Calculated properties

Crystal  Symmetry  Case  Method  Result
TaWMo2  Cmmm  -  PET-OMat-S (machine-learned potential)  softest optical mode frequency at q = 0 (negative if unstable) 85.26 cm-1
Cu4 Nb1 Pt1  F4̄3m, cubic  -  MACE-MPA-0 (machine-learned potential)  softest optical mode frequency at q = 0 (negative if unstable) 88.22 cm-1
Nb1 O7 Sr2 Ta1  Cm, monoclinic  -  PBEsol  softest optical mode frequency at q = 0 (negative if unstable) 79.05 cm-1; one-third of the trace of the high-frequency dielectric tensor 3.390; directionally averaged long-wavelength refractive index 1.841
Mn1 Nb2 Ta1  Immm, orthorhombic  in the HfNb₂Mn lattice  HSE06  softest optical mode frequency at q = 0 (negative if unstable) 125.7 cm-1
As2 Au1 Cs4 Cu1  C2/m, monoclinic  uniaxial strain ε = +0.75% along [100]  PBEsol  softest optical mode frequency at q = 0 (negative if unstable) 35.66 cm-1
Mn2 Ni3 Ru1 Sc2  Fmmm, orthorhombic  -  SevenNet-l3i5 (machine-learned potential)  softest optical mode frequency at q = 0 (negative if unstable) -68.56 cm-1
Nb1 Ni4  I4/m, tetragonal  in the NbPt₄ lattice  r2SCAN  softest optical mode frequency at q = 0 (negative if unstable) -67.46 cm-1
Hf1 N2 Sc2  R3̄m, rhombohedral  -  LDA  softest optical mode frequency at q = 0 (negative if unstable) 168.5 cm-1